DFT results

r²SCAN+rVV10 with HSE06 band edges run on Fm-3m Ag(111) on Pmn21 Cu3PSe4(010) (remark: this method failed a lab check: a barrier's change between two metals on one substrate) finished: electron barrier = 0.334 eV, hole barrier = 0.738 eV
r²SCAN+rVV10 with HSE06 band edges run on Ca (111)/SrF2 (111) interface finished: electron barrier = 1.15 eV
r²SCAN+rVV10 with HSE06 band edges run on P4/mmm CoPt(100) on Fm-3m CeO2(110) (remark: this method failed a lab check: a barrier's change between two metals on one substrate) finished: electron barrier = 0.765 eV, hole barrier = 2.71 eV
r²SCAN+rVV10 with HSE06 band edges run on hexagonal TaS2 (0001)/orthorhombic GaO2H (100) interface (remark: this method failed a lab check: a barrier's change between two metals on one substrate) finished: electron barrier = 2.93 eV, hole barrier = 2.59 eV
r²SCAN+rVV10 with HSE06 band edges run on face-centered cubic Pt (111)/cubic Rb2Te (111) interface (remark: this method failed a lab check: a barrier's change between two metals on one substrate) finished: electron barrier = 0.548 eV, hole barrier = 1.97 eV
r²SCAN+rVV10 with HSE06 band edges run on tetragonal FePt (001)/cubic BaSnO3 (100) interface (remark: this method failed a lab check: a barrier's change between two metals on one substrate) finished: electron barrier = -0.552 eV, hole barrier = 3.14 eV
r²SCAN+rVV10 with HSE06 band edges run on cubic ScAl3 (111)/trigonal GeO2 (10-10) interface (remark: this method failed a lab check: a barrier's change between two metals on one substrate) finished: electron barrier = 0.461 eV, hole barrier = 4.97 eV
r²SCAN+rVV10 with HSE06 band edges run on tetragonal TiAl3 (112)/B3 AlSb (110) interface (remark: this method failed a lab check: a barrier's change between two metals on one substrate) finished: electron barrier = 0.828 eV, hole barrier = 0.726 eV
r²SCAN+rVV10 with HSE06 band edges run on body-centered cubic Ta (110)/MoSi2-type OsAl2 (001) interface (remark: this method failed a lab check: a barrier's change between two metals on one substrate) finished: electron barrier = 0.314 eV, hole barrier = 0.720 eV
r²SCAN+rVV10 with HSE06 band edges run on cubic SrTl (110)/cubic TiNiSn (110) interface, lattice match 2 (remark: this method failed a lab check: a barrier's change between two metals on one substrate) finished: electron barrier = 0.0366 eV, hole barrier = 0.559 eV
r²SCAN+rVV10 with HSE06 band edges run on P63/mmc Pm(0001) on P63mc BeO(11-20) (remark: this method failed a lab check: a barrier's change between two metals on one substrate; 4f levels left out) finished: electron barrier = 4.20 eV, hole barrier = 5.39 eV
r²SCAN+rVV10 with HSE06 band edges run on MAX-phase Zr2InN (0001)/cubic InP (110) interface (remark: this method failed a lab check: a barrier's change between two metals on one substrate) finished: electron barrier = 0.0444 eV, hole barrier = 1.34 eV
r²SCAN+rVV10 with HSE06 band edges run on body-centered cubic Ta (110)/cubic BaS (100) interface, lattice match 2 (remark: this method failed a lab check: a barrier's change between two metals on one substrate) finished: electron barrier = 0.0475 eV, hole barrier = 3.02 eV
r²SCAN with HSE06 band edges run on Al on top of InAlP2 (001) (remark: this method failed a lab check: a barrier's change between two contacts on one III–V crystal; this method failed a lab check: a barrier's change between two nitrides or other such compounds on Si or Ge) finished: electron barrier = 1.09 eV, hole barrier = 1.14 eV
r²SCAN+rVV10 with HSE06 band edges run on cubic ScPt (111)/trigonal La2O3 (0001) interface (remark: this method failed a lab check: a barrier's change between two metals on one substrate) finished: electron barrier = 1.76 eV, hole barrier = 3.51 eV
r²SCAN+rVV10 with HSE06 band edges run on hexagonal Pt2Si3 (10-10)/orthorhombic Sb2S3 (100) interface (remark: this method failed a lab check: a barrier's change between two metals on one substrate) finished: electron barrier = 0.567 eV, hole barrier = 1.22 eV
r²SCAN+rVV10 with HSE06 band edges run on monoclinic MoTe2 (001)/rhombohedral CaGa2As2 (11-20) interface (remark: this method failed a lab check: a barrier's change between two metals on one substrate) finished: electron barrier = 0.960 eV, hole barrier = -0.557 eV
r²SCAN+rVV10 with HSE06 band edges run on Ir (111)/SrF2 (111) interface finished: electron barrier = 4.23 eV
r²SCAN+rVV10 with HSE06 band edges run on α-Co2Si (001)/hexagonal BaAgSb (10-10) interface (remark: this method failed a lab check: a barrier's change between two metals on one substrate) finished: electron barrier = 0.582 eV, hole barrier = -0.227 eV
r²SCAN+rVV10 with HSE06 band edges run on monoclinic MoTe2 (001)/trigonal Ge2As2Te5 (0001) interface (remark: this method failed a lab check: a barrier's change between two metals on one substrate) finished: electron barrier = 0.374 eV, hole barrier = 0.0777 eV
r²SCAN+rVV10 with HSE06 band edges run on cubic TiN (100)/hexagonal Ba4Ta2O9 (0001) interface (remark: this method failed a lab check: a barrier's change between two metals on one substrate) finished: electron barrier = 3.70 eV, hole barrier = 1.90 eV
r²SCAN+rVV10 with HSE06 band edges run on Pnma TiSi(110) on P21/m Zn3Mo2O9(001) (remark: this method failed a lab check: a barrier's change between two metals on one substrate) finished: electron barrier = 1.42 eV, hole barrier = 2.98 eV
r²SCAN+rVV10 with HSE06 band edges run on Ca (001)/NaCl (110) interface finished: electron barrier = 1.16 eV
r²SCAN+rVV10 with HSE06 band edges run on body-centered cubic V (100)/cubic ZnAl2O4 (100) interface, lattice match 2 (remark: this method failed a lab check: a barrier's change between two metals on one substrate) finished: electron barrier = 1.02 eV, hole barrier = 5.02 eV
r²SCAN+rVV10 with HSE06 band edges run on orthorhombic Mo2C (010)/rhombohedral InGaZnO4 (11-20) interface (remark: this method failed a lab check: a barrier's change between two metals on one substrate) finished: electron barrier = -0.186 eV, hole barrier = 3.17 eV
r²SCAN+rVV10 with HSE06 band edges run on monoclinic CuAl (001)/rhombohedral RbTbS2 (10-14) interface (remark: this method failed a lab check: a barrier's change between two metals on one substrate; 4f levels left out) finished: electron barrier = 0.893 eV, hole barrier = 2.23 eV
r²SCAN+rVV10 with HSE06 band edges run on face-centered cubic Au (111)/cubic AlP (110) interface, lattice match 3 (remark: this method failed a lab check: a barrier's change between two metals on one substrate) finished: electron barrier = 0.953 eV, hole barrier = 1.31 eV
r²SCAN+rVV10 with HSE06 band edges run on cubic ScAl3 (100)/orthorhombic Mg2SiO4 (101) interface (remark: this method failed a lab check: a barrier's change between two metals on one substrate) finished: electron barrier = 2.17 eV, hole barrier = 4.61 eV
r²SCAN with HSE06 band edges run on NiGa on top of GaAs (001) (remark: this method failed a lab check: a barrier's change between two contacts on one III–V crystal; this method failed a lab check: a barrier's change between two nitrides or other such compounds on Si or Ge) finished: electron barrier = 0.665 eV, hole barrier = 0.560 eV
r²SCAN+rVV10 with HSE06 band edges run on body-centered cubic Nb (110)/SiC (110) [F-43m] interface (remark: this method failed a lab check: a barrier's change between two metals on one substrate) finished: electron barrier = 0.551 eV, hole barrier = 1.67 eV
r²SCAN+rVV10 with HSE06 band edges run on face-centered cubic Pd (100)/monoclinic Rb2PaF7 (11-1) interface (remark: this method failed a lab check: a barrier's change between two metals on one substrate) finished: electron barrier = 0.562 eV, hole barrier = 5.36 eV
r²SCAN with HSE06 band edges run on Cr on CdSe(10-10) (remark: this method failed a lab check: a barrier's change between two contacts on one III–V crystal; this method failed a lab check: a barrier's change between two nitrides or other such compounds on Si or Ge) finished: electron barrier = -0.264 eV, hole barrier = 1.68 eV